First-principles data

Rb2Al2Sb3 (C2/m)
functional: r2SCAN+rVV10
one-dimensional rms displacement of Rb atoms at 298 K: 0.157 Å
one-dimensional rms displacement of Al atoms at 298 K: 0.127 Å
one-dimensional rms displacement of Sb atoms at 298 K: 0.133 Å

Li4RuH6 (R-3c)
functional: r2SCAN
electron–LO-phonon coupling constant α_e: 2.42
binding energy of the electron polaron: 152 meV
electron polaron effective mass: 1.3 m_e
Fröhlich α (holes): 7.46
mean polar LO phonon energy: 61 meV

Ca2FeN2 (C2/m)
functional: r2SCAN
one-dimensional rms displacement of Ca atoms at 298 K: 0.082 Å
one-dimensional rms displacement of Fe atoms at 298 K: 0.076 Å
one-dimensional rms displacement of N atoms at 298 K: 0.084 Å

B19 NbPt
functional: r2SCAN
remark: without LO-TO splitting
highest phonon wavenumber at q = 0 (without LO–TO splitting): 204 cm-1

Sr2Mn2O4Se (Pnma), at 600 K
functional: r2SCAN
upper cut-off frequency enclosing 50% of the integrated spectral thermal conductivity κ(ω): 46 cm-1
upper cut-off frequency enclosing 90% of the integrated spectral thermal conductivity κ(ω): 425 cm-1

BiTe2 (C2/m)
functional: r2SCAN + spin-orbit coupling
remark: The undoped crystal's own electrons and holes change the coefficient by 10 μV/K or more up to 10¹⁹ per cm³ at 300 K, up to 10¹⁹ at 600 K and up to 10²⁰ at 900 K, and the second set's often at heavier doping and lower temperature too. Those values hang on the gap, and on giving electrons and holes the same relaxation time. r2SCAN usually makes a gap too narrow. HSE06 gives these bands a gap of 0.15 eV
Seebeck coefficient S of the undoped material at 300 K: -19 μV/K
Seebeck coefficient S of the undoped material at 600 K: -8 μV/K
Seebeck coefficient S of the undoped material at 900 K: 12 μV/K

AgMg2AlSe4 (I-42m)
functional: r2SCAN and r2SCAN+rVV10
ordinary index of refraction n_o (E ⊥ c): 2.269
refractive index for light polarized along the c axis: 2.211

rucklidgeite (PbBi2Te4)
functional: r2SCAN+rVV10
first-neighbor distance r(Bi–Te): 3.07 Å
first-neighbor distance r(Pb–Te): 3.22 Å

C12H10Br4Hg2N4 (P-1)
functional: r2SCAN + spin-orbit coupling
remark: The holes are so heavy that they may hop rather than move in bands, which the calculation assumes
undoped Seebeck coefficient α at 900 K (scattering rate ∝ DOS): -215 μV/K

Ca2ZnSb2 (Ibam), at 600 kelvin
functional: r2SCAN+rVV10
κ_ph: 1.0 W/m·K
lattice thermal conductivity κ_l in the absence of isotopic disorder: 1.0 W/m·K
lattice thermal conductivity at a crystallite size of 100 nm: 0.78 W/m·K
thermal diffusivity α (lattice only): 0.71 mm²/s
isochoric heat capacity Cv: 1.47 MJ/(m³ K)
heat-capacity-weighted anharmonic phonon linewidth as a percentage of frequency: 5.0

superfluorous phase B (Mg10Si3O14F4)
functional: r2SCAN
electron–LO-phonon coupling constant α_e: 2.10
binding energy of the electron polaron: 182 meV
electron polaron effective mass: 0.64 m_e
Fröhlich α (holes): 17.9
mean polar LO phonon energy: 85 meV

diniobium trioxide (R-3), at 300 kelvin
functional: r2SCAN
phonon frequency below which 50% of the heat is carried for a grain size of 100 nm: 81 cm-1
phonon frequency below which 90% of the heat is carried for a grain size of 100 nm: 203 cm-1

SrCaZnN2 (I4mm)
functional: r2SCAN
N c-axis RMS displacement at 298 K: 0.082 Å
root-mean-square displacement of nitrogen perpendicular to the c axis at 298 K: 0.102 Å

La2Mg4RuAg (Amm2)
functional: r2SCAN
Drude plasma frequency in the a direction: 3.0 eV
ω_p (E ∥ b): 3.8 eV
Drude plasma energy ħω_p in the c direction: 2.2 eV

Cu3NbO4 (I-42m)
functional: r2SCAN + spin-orbit coupling
remark: The undoped crystal's own electrons and holes change the coefficient by 10 μV/K or more up to 10²¹ per cm³ at 300 K, up to 10²¹ at 600 K and up to 10²¹ at 900 K, and the second set's often at heavier doping and lower temperature too. Those values, of which some even have their sign reversed, hang on the overlap, and on giving electrons and holes the same relaxation time. r2SCAN can close a real gap. HSE06 gives these bands a gap of 1.35 eV
300 K conductivity-to-relaxation-time ratio (undoped): 3.1 ×10¹⁸ per Ω m s
600 K conductivity-to-relaxation-time ratio (undoped): 7.5 ×10¹⁸ per Ω m s
900 K conductivity-to-relaxation-time ratio (undoped): 13 ×10¹⁸ per Ω m s

CaIn2Se4 (Cccm), at 600 kelvin
functional: r2SCAN+rVV10
κ_L ∥ a (within one 100 nm grain): 0.92 W/m·K
grain-interior phonon thermal conductivity parallel to b at 100 nm grain size: 0.46 W/m·K
single-grain lattice thermal conductivity κ_l (c axis, 100 nm grain): 0.44 W/m·K

CsErSiS4 (P212121)
functional: r2SCAN+rVV10 and r2SCAN
electron–LO-phonon coupling constant α_e: 4.25
binding energy of the electron polaron: 110 meV
Fröhlich α (holes): 4.47
polaronic binding energy of a hole: 116 meV
mean polar LO phonon energy: 25 meV

AgIn5Se4S4 (P-42m), holes
functional: r2SCAN + spin-orbit coupling
remark: The undoped crystal's own electrons and holes change the coefficient by 10 μV/K or more up to 10¹⁸ per cm³ at 600 K and up to 10¹⁹ at 900 K, and the second set's often at heavier doping and lower temperature too. Those values, of which some even have their sign reversed, hang on the gap, and on giving electrons and holes the same relaxation time. r2SCAN usually makes a gap too narrow. HSE06 gives these bands a gap of 1.21 eV
Seebeck coefficient at 600 K and a carrier concentration of 1e+18 cm⁻³: 664 μV/K
Seebeck coefficient at 600 K and a carrier concentration of 1e+19 cm⁻³: 523 μV/K
Seebeck coefficient at 600 K and a carrier concentration of 1e+20 cm⁻³: 325 μV/K
Seebeck coefficient at 600 K and a carrier concentration of 1e+21 cm⁻³: 129 μV/K

CsSmGeS4 (P212121)
functional: r2SCAN and r2SCAN+rVV10
refractive index for light polarized along the a axis: 2.215
refractive index for light polarized along the b axis: 2.171
refractive index for light polarized along the c axis: 1.975

Ca3TeO6 (P21/c), at 300 K
functional: r2SCAN
κ_ph: 3.3 W/m·K
lattice thermal conductivity κ_l in the absence of isotopic disorder: 3.3 W/m·K
lattice thermal conductivity at a crystallite size of 100 nm: 2.6 W/m·K
thermal diffusivity α (lattice only): 1.3 mm²/s
isochoric heat capacity Cv: 2.48 MJ/(m³ K)
heat-capacity-weighted anharmonic phonon linewidth as a percentage of frequency: 2.9

MgMoO4·H2O (P-1)
functional: r2SCAN
high-frequency dielectric constant ε_∞: 2.84
ε_ion: 3.51
refractive index: 1.69
double refraction: 0.045
below-gap reflectance: 0.065
electronic polarizability: 9.62 Å³ per formula unit

AgZnAsS3 (Cc)
functional: r2SCAN
refractive index n for polarisation along θ = 38° from z, φ = 0° from x: 2.574
refractive index for light polarized along the b axis: 2.743
refractive index n for polarisation along θ = 52° from z, φ = 180° from x: 2.818

B2 YbZn (Pm-3m)
functional: PBEsol + spin-orbit coupling
high-energy cut-off of the phonon spectrum: 17 meV

InB3O6 (C2), conduction electrons
functional: HSE06 + spin-orbit coupling
Seebeck coefficient at 900 K and a carrier concentration of 1e+18 cm⁻³: -574 μV/K
Seebeck coefficient at 900 K and a carrier concentration of 1e+19 cm⁻³: -377 μV/K
Seebeck coefficient at 900 K and a carrier concentration of 1e+20 cm⁻³: -190 μV/K

C16H12NiO12 (P-1)
functional: HSE06
high-frequency dielectric constant ε_∞: 3.10
refractive index: 1.76
double refraction: 0.462
below-gap reflectance: 0.076
electronic polarizability: 35.8 Å³ per formula unit

Zr2RuPdSb2 (I-42d)
functional: r2SCAN
remark: signs depend on the cell's orientation
piezoelectric tensor component e14: 0.35 C/m²
piezoelectric tensor component e36: 0.48 C/m²

Al2SnO5 (Cmcm)
functional: r2SCAN
low-frequency dielectric constant: 16

CrThS3 (Pnma), at 300 kelvin
functional: r2SCAN
κ_L ∥ a (within one 100 nm grain): 1.1 W/m·K
grain-interior phonon thermal conductivity parallel to b at 100 nm grain size: 1.6 W/m·K
single-grain lattice thermal conductivity κ_l (c axis, 100 nm grain): 0.98 W/m·K

Zn2MnTa2O8 (C2/c)
functional: r2SCAN+U
ω_max: 850 cm-1
⟨ω_ph⟩: 347 cm-1
Debye temperature Θ_D based on the mean phonon frequency ⟨ω⟩: 665 K
width of the largest phonon bandgap: 49 cm-1
vibrational zero-point energy: 64.5 meV per atom
heat capacity per unit mass at constant volume and 298 K: 0.371 J g⁻¹ K⁻¹

MgZrWO6 (P42nm)
functional: r2SCAN
remark: signs depend on the cell's orientation
electronic contribution to the Pockels coefficient r33: -1.02 pm/V
electronic contribution to the Pockels coefficient r51: 0.15 pm/V
electronic contribution to the Pockels coefficient r13: 0.16 pm/V

wurtz-stannite CZSiS
functional: r2SCAN
largest longitudinal component of the piezoelectric stress tensor in any direction: 0.21 C/m²
maximum d_33 over all directions: 1.8 pC/N
max. shear d coefficient: 2.7 pC/N
magnitude of d_h: 0.3 pC/N
largest longitudinal piezoelectric voltage constant: 21.7 mV m/N
largest electromechanical coupling k_t²: 0.3 %

SrSnSe2 (Cm), electrons
functional: r2SCAN + spin-orbit coupling
remark: The undoped crystal's own electrons and holes change the coefficient by 10 μV/K or more up to 10¹⁸ per cm³ at 600 K and up to 10¹⁹ at 900 K, and the second set's often at heavier doping and lower temperature too. Those values hang on the gap, and on giving electrons and holes the same relaxation time. r2SCAN usually makes a gap too narrow. HSE06 gives these bands a gap of 0.62 eV
peak relaxation-time-normalized power factor at 300 K with S at least 100 μV K⁻¹ in absolute value: 4.6 ×10¹⁰ W/(m K² s)
peak relaxation-time-normalized power factor at 600 K with S at least 100 μV K⁻¹ in absolute value: 15 ×10¹⁰ W/(m K² s)
peak relaxation-time-normalized power factor at 900 K with S at least 100 μV K⁻¹ in absolute value: 42 ×10¹⁰ W/(m K² s)